Calculations on an N vacancy near the interface of Si$_3$N$_4$ deposited on the polar faces of GaN (depth 0.8 Å in GaN, interface 2 = N-polar (000$\bar{1}$) GaN meeting Si$_3$N$_4$, 3 Ga + 1 Si nearest neighbours) with HSE06 (remark: one site in one model; one charge is only metastable; not converged with the cell's size; this method missed its lab check) yield a transition level above valence band of GaN (-2/-3) of 3.33 eV, a transition level below conduction band of GaN (-2/-3) of -0.12 eV, a transition level above valence band of amorphous Si3N4 (-2/-3) of 3.05 eV and a transition level below conduction band of amorphous Si3N4 (-2/-3) of 1.39 eV.
With TASK, we obtain for a Ga vacancy near the interface of a SiO$_2$ layer on a GaN(1$\bar{1}$00) substrate (3.4 Å from the interface 2 plane, in GaN, coordinated to 4 N) (remark: one site in one model; one charge is only metastable; the defect moves or rebonds away from this site; a broken-symmetry spin state; the same calculation in HSE06 missed its lab check) a transition level above valence band of GaN (+2/+1) of -0.26 eV.
With HSE06, we obtain for Ga vacancy near the pseudomorphic Al$_{0.5}$Ga$_{0.5}$N/GaN(0001) interface (in Al$_{0.5}$Ga$_{0.5}$N, 1.6 Å from interface 1 (GaN (0001), Ga face, against Al$_{0.5}$Ga$_{0.5}$N), 4 N first neighbours) (remark: one site in one model; a metastable level; the defect moves or rebonds away from this site; a broken-symmetry spin state; this method missed its lab check) a transition level above valence band of GaN (+2/+1) of 0.61 eV, a transition level below conduction band of GaN (+2/+1) of 2.60 eV, a transition level above valence band of Al0.5Ga0.5N (+2/+1) of 0.93 eV and a transition level below conduction band of Al0.5Ga0.5N (+2/+1) of 3.21 eV.
Calculations on oxygen vacancy near the interface of (0001)-oriented GaN with Al$_2$SiO$_5$ (interface 2 between GaN (N face, (000$\bar{1}$)) and amorphous Al$_2$SiO$_5$, 4.8 Å into the Al$_2$SiO$_5$, 3 Al nearest neighbours) with TASK (remark: one site in one model; a metastable level in HSE06; not converged with the cell's size; the same calculation in HSE06 missed its lab check) yield a transition level above valence band of GaN (+1/0) of 2.67 eV.